tetragonal RhGeRuO6 (space group P42nm); r²SCAN; Ru 4d orbital occupancy per atom 5.8; Ru 4d-band center vs. E_F (occupied states) -3.52 eV; O 2p orbital occupancy per atom 4.9; O 2p-band center vs. E_F (occupied states) -4.51 eV
monoclinic Ba2SrCaSe4 (space group P2/m); r2SCAN+rVV10; n-type DOS effective mass 0.65 m_e; conduction band effective density of states N_c at 300 K 1.3e+19 per cm³; gap to the next-higher conduction band 0.05 eV; effective mass (holes) 0.84 m_e; effective hole mass for density of states calculations 1.0 m_e; hole effective density of states (Nv) at 300 K 2.5e+19 per cm³